When Al substituting for Be (site 1 of 2) in BeP2 in C2/c (1 in 8) is calculated with DFT (LDA), the computed widest gap in the density of states around EF is 0.762 eV and the computed electronic gap between occupied and empty levels is 0.000 eV. When InGa3P3As in Pm is calculated with DFT-PBEsol, the incompressibility is 75 GPa. We ran DFT-PBEsol on a Fe atom occupying a Ge lattice site (Fe_{Ge}) in A15 Nb3Ge (1/8 substitution) and found that its substitution energy is 1.14 eV. We ran DFT-r2SCAN on the (100) facet of PdTa3 in No. 65 (t_film = 5.2 Å) and found that its work function Φ is 3.91 eV.